Simulation summary

MnFeAl2 (I-4m2), (100) slab, 3.6 Å thick film by HISS => calculated energy gap 0.00 eV
Sr4Mg2BiP3 (Cm) by QSGW => calculated energy gap 1.75 eV